## hydroxylated m-HfO<sub>2</sub>(-111) with terminal and bridging OH coverages of 2.3 and 2.3 nm⁻², C atom (in C3H5O2; bonded to 2 H and 2 C) of reacted EtCOOH (split into C3H5O2 (on Hf) and H (on O)), adsorbate coverage of 0.76 per nm²
PBEsol ΔSCF on r2SCAN+rVV10 geometries results
remark: not checked against measurements; other products may be lower
core-level C 1s binding-energy shift (relative to C bonded to 2 H and 2 C in gaseous EtCOOH): -0.90 eV

## B20 RuSi, carbon interstitial
DFT (r2SCAN) results
d<sub>min</sub>(C–Si), q = 0: 1.79 Å

## alpha-quartz SiO<sub>2</sub> (P3<sub>2</sub>21), defect pair of arsenic replacing silicon and carbon replacing silicon, charge 0, spin 1/2, about C1 symmetry, nucleus: O with 1 Si at 1.62 Å and 1 As at 1.81 Å, 1.81 Å from the atom with the most spin
hybrid DFT (HSE06) results
remark: this charge is never the stable one
N<sub>p</sub>↑ − N<sub>p</sub>↓ in the atom's PAW sphere: 0.171 electrons

## C54-TiSi<sub>2</sub>, r²SCAN geometry, a < b < c setting
DFT (r2SCAN) results
ρλ along the a axis at constant λ: 10.7 ×10⁻¹⁶ Ω m²
ρλ along the b axis at constant λ: 12.1 ×10⁻¹⁶ Ω m²
ρλ along the c axis at constant λ: 13.9 ×10⁻¹⁶ Ω m²
ρ<sub>0λ</sub> from the directionally averaged conductivity in the constant-mean-free-path approximation: 12.1 ×10⁻¹⁶ Ω m²

## Ir (Fm-3m), freestanding (100) thin film (t = 0.96 nm), 5-atomic-layer-thick film
RPBE on rescaled r2SCAN geometries results
density of states at the Fermi level: 0.993 states/(eV atom)

## wurtzite-type ZnO with calcium substituted on 8.33% of the cation sites, (0001) layer biaxially strained by +1%, one Zn<sub>44</sub>Ca<sub>4</sub>O<sub>48</sub> quasirandom cell, no configurational averaging
DFT (PBEsol) results
remark: not checked against measurements
κ<sub>⊥</sub> (static, perpendicular to c, fixed strain): 9.77
static k value along c at fixed strain: 11.09

## the reactant complex of the gas-phase addition MoO2Br2 + CH3OH → MoO(CH3O)(OH)Br2, singlet
r2SCAN-D4//ωB97X-D3(BJ) results
remark: not checked against measurements
H<sub>rel</sub> (298 K, separated reactants as zero): -41.6 kJ mol⁻¹

## AlAs, bromine replacing arsenic, dopant-favourable growth limit, (Δμ_Br, Δμ_As) = (-1.67, -1.25) eV with respect to the elements
r2SCAN with HSE06 band edges results
remark: not checked against measurements
defect formation energy at the valence band maximum (q = +2): -0.32 eV
defect formation energy at the valence band maximum (q = +1): 1.26 eV
defect formation energy at the valence band maximum (q = 0): 3.11 eV
defect formation energy at the valence band maximum (q = -1): 5.44 eV
defect formation energy at the valence band maximum (q = -2): 7.84 eV
defect formation enthalpy with the Fermi energy at midgap: 1.77 eV

## Co-substituted polar orthorhombic Hf<sub>0.5</sub>Zr<sub>0.5</sub>O<sub>2</sub> with Co on 6.25% of cation sites and 3.12% of the O sites vacant to compensate it, fully relaxed at zero stress, one Hf<sub>15</sub>Zr<sub>15</sub>Co<sub>2</sub>O<sub>62</sub> special quasirandom structure, uniform switching path that exchanges the polar and spacer layers
HSE06 on r2SCAN+rVV10 geometries results
remark: not checked against measurements
ΔE<sub>sw</sub> (switching barrier): 46.9 meV per formula unit

## hcp Ru(0001) / 3 atomic planes of Ta-terminated rock-salt TaN(111) / fcc Rh(111) junction, layers given from bottom to top, coincidence supercell of 4:3:4 surface cells, strain ≤ 0.3%, close-packed directions rotated by 30° then 30° from one crystal to the next
RPBE results
remark: the same calculation in r2SCAN missed its lab check; an idealized interface
work of adhesion of the interface between the lower Ru and the TaN layer: 5.16 J m⁻²
adhesion energy between the TaN and the upper Rh: 5.19 J m⁻²

## NH<sub>3</sub>-promoted aqueous Ge-Ge hydrolysis in germanium modeled as the Ge(GeH<sub>3</sub>)(OH)<sub>2</sub>-GeH<sub>3</sub> cluster, 1 M etchant, 3 more waters treated explicitly, associative channel
ωB97M-V/C-PCM//B3LYP-D4 results
remark: this method missed its lab check
relative Gibbs energy of the pre-reactive complex (25 °C, separated reactants as zero): 23.5 kJ mol⁻¹
G(first intermediate, adduct) − G(separated reactants) at 25 °C: 50.2 kJ mol⁻¹
free energy of the second transition state (Ge–Ge bond breaking) with respect to the isolated reactants at 25 °C: 87.2 kJ mol⁻¹
G(INT2) − G(separated reactants) at 25 °C (bond broken, new group on the center): 81.9 kJ mol⁻¹
Gibbs energy ΔG of transition state 3 (hydrogen transfer step) with respect to infinitely separated reactants at 25 °C: 98.3 kJ mol⁻¹
Gibbs energy ΔG of the post-reactive complex relative to the reactants at infinite separation (25 °C): 10.4 kJ mol⁻¹

## phosphosilicate glass with one P to eight Si (modelled as Si32P4O74), reaction P=O + H2O → P(OH)-OH of one molecule with one P=O bond, at one 1.45 Å bond picked as typical, with the attacked P bonded to O at 1.45, O at 1.57, O at 1.57 and O at 1.58 Å, and the double bond's O to 1 P
r2SCAN+rVV10 results
remark: the glass is a bond-switching model
zero-point correction ΔE<sub>ZPE</sub> for the intact molecule adjacent to the bond before reaction (vs. isolated molecule and pristine glass): 0.11 eV
zero-point energy correction to the transition-state energy relative to the free gas and the empty glass: -0.01 eV
reaction-energy zero-point correction ΔZPE (free gas and pristine glass as reference): 0.13 eV

## 3C-SiC crystal (F-43m) with 3.0×10²¹ bismuth atoms per cubic centimeter incorporated on 6.25% of its carbon sites, periodic dopants in charge state q = 0, undoped lattice parameters from r2SCAN, w/o SOC
HSE06 on r2SCAN geometries results
remark: not checked against measurements; its carriers are neither clearly free nor bound
doped-to-undoped conduction band velocity ratio at the filling level for one electron per dopant, corrected for supercell band folding: 1.1
spectral weight retained by the unfolded CB at the energy that one electron per dopant would fill it to: 64 %
Bi-projected weight of the conduction band at the E<sub>F</sub> expected for one electron per dopant: 9.7 %
projection of the pristine host conduction band onto the atom the dopant replaces, at the Fermi energy assuming one electron per dopant: 1.5 %

## a regular As-As bond near the interface of Al2O3 on As-terminated In0.5Ga0.5As(001), 1.2 Å into the In0.5Ga0.5As from interface 2, the lower As-terminated (001) face of In0.5Ga0.5As against Al2O3, total charge +1, reaction: among the atoms of As-H-As, a step that breaks As-As and As-H and forms As-As and O-H
hybrid DFT (HSE06) results
remark: one path at one site in one model; a more direct path may be much lower; more than one step, with one saddle converged; not checked against measurements
activation barrier in the forward direction: 1.84 eV
reverse barrier: 0.75 eV

## pair of neutral Cr and Ta atoms in vacuum, lowest state found, E(AB) − E(A) − E(B)
scalar-relativistic ωB97M-V results
remark: not checked against measurements; lacks spin-orbit coupling, which matters here
energy relative to the separated atoms at R = 1 Å: 120.2 eV
energy relative to the separated atoms at R = 1.1 Å: 69.96 eV
energy relative to the separated atoms at R = 1.2 Å: 40.04 eV
energy relative to the separated atoms at R = 1.3 Å: 22.16 eV
energy relative to the separated atoms at R = 1.4 Å: 11.75 eV
energy relative to the separated atoms at R = 1.5 Å: 6.043 eV

## hydroxylated MgO(111) substrate with 13.1 × 10¹⁴ bridging OH groups/cm², C atom (in C3H9Si; bonded to 3 H and Si; one of 3 alike) of the adsorbed product of the step O-H* + SiMe3(NMe2) → O-SiMe3* + HNMe2, adsorbate coverage of 1.09 per nm²
r2SCAN on r2SCAN+rVV10 geometries results
remark: the product may have lower forms
Bader atomic charge q(C) in the electronic ground state: -0.70 e
QTAIM charge of C in the presence of the core hole, including the hole's charge: -1.38 e
adsorbate Bader electron gain in the core-hole state (overstates charge transfer): 0.11

## the aqueous equilibrium [MoO(O2)2(H2O)2] + H2O2 ⇌ [MoO(H2O2)(O2)2(H2O)] + H2O, ligand, in any protonation state: peroxide
LC-ωPBE-D3(BJ)/SMD//B3LYP-D4 with no outer waters results
remark: not checked against measurements, and ωB97M-V/SMD's mean absolute error on binding constants is 8.1 log units
base-10 logarithm of the equilibrium constant at 25 °C: -3.0

## pair of neutral S and Ar atoms in vacuum, lowest state found, E(AB) − E(A) − E(B)
scalar-relativistic Hartree-Fock results
remark: not checked against measurements
energy relative to the separated atoms at R = 0.45 Å: 945.1 eV
energy relative to the separated atoms at R = 0.5 Å: 709.7 eV
energy relative to the separated atoms at R = 0.6 Å: 433.0 eV
energy relative to the separated atoms at R = 0.7 Å: 285.9 eV
energy relative to the separated atoms at R = 0.8 Å: 195.5 eV
energy relative to the separated atoms at R = 0.9 Å: 132.4 eV

## the reaction PtCl(CO)* → Pt(CO)* + Cl* on Si-terminated PtSi(011) (axes b < a < c)
harmonic transition-state theory on rev-vdW-DF2 results
remark: this method missed its lab check on barriers
log₁₀ of the forward rate constant k<sub>f</sub> (s⁻¹) at 200 °C: 11.5
log₁₀ of the forward rate constant k<sub>f</sub> (s⁻¹) at 300 °C: 11.6
log₁₀ of the forward rate constant k<sub>f</sub> (s⁻¹) at 400 °C: 11.7
log10 k<sub>b</sub> (s⁻¹ per site, unit coverages) at 300 °C: 5.2

## dissociation of adsorbed Ru(cyclo[CCHCHCHCHCH]) into Ru* and cyclo[CCHCHCHCHCH]* on Ru(0001)
RPBE//rev-vdW-DF2 results
remark: this method puts whole depositions too far uphill
ΔE<sub>rxn</sub> (species adsorbed separately): 0.09 eV

## amorphous Ga-Zn mixed oxide with a molar Ga-to-Zn ratio of 1:5, O atom (of a hydroxyl; neighbours Ga at 1.93 Å (which has 4 O), Zn at 2.12 Å (4 O), Zn at 2.37 Å (3 O); H at 0.979 Å; 0.98 Å from the defect) at interstitial H (charge -1; as a hydroxyl; nearest metals Zn at 2.3 Å, Zn at 2.4 Å, Ga at 2.5 Å, Zn at 2.5 Å and Zn at 2.6 Å)
LAK ΔSCF on r2SCAN geometries results
remark: a learned potential made the glass; it may ionize in a larger cell; metals trap two of the electrons, and in HSE06 such forms are almost never as stable as charge +1; includes a lasting rearrangement of the glass; without the cell's charged background, about 0.2 eV higher per unit of positive charge
O 1s core-level shift (CLS) from the mean O binding energy in the pristine film: 1.49 eV

## RuO4 adsorbed on bare Ge(100), with buckled dimers (p(2×2)), coverage 0.78 per nm², intact
RPBE-D3//r2SCAN+rVV10 results
remark: the same calculation in r2SCAN+rVV10 missed its lab check
E<sub>ads</sub> (negative for stable adsorption): -2.34 eV

## gas-phase reaction Cu(acac)2 → Cu(acac)(CH3) + CH3C(O)CHCO, acac: acetylacetonate
ωB97M-V//PBE0-D3(BJ) in PySCF results
remark: this method missed its lab check on main-group barriers; the saddle lies below the separated products; a bond opens before this saddle, over an unknown barrier
enthalpy of activation at 298 K for a single step: 232.4 kJ mol⁻¹

## gas-phase dissociative electron attachment e⁻ + RuCp(dmpd) → RuCp⁻ + dmpd, dmpd: 2,4-dimethylpentadienyl
ωB97M-V//ωB97X-D3(BJ) results
remark: not checked against measurements; the double hybrid and the other functionals disagree; a ground state's spin is unsure
thermochemical threshold E<sub>th</sub>(0 K): 4.59 eV